Computed values

sphalerite SeZn, H replacing Se (H_Se), defect charge +1, H relaxes away from the ideal site by PBEsol → H self-force constant along the softest principal axis 1.2 eV/Å², on-site force constant of H along the intermediate principal axis 2.1 eV/Å², on-site spring constant k_max of hydrogen in the direction of greatest stiffness 5.4 eV/Å²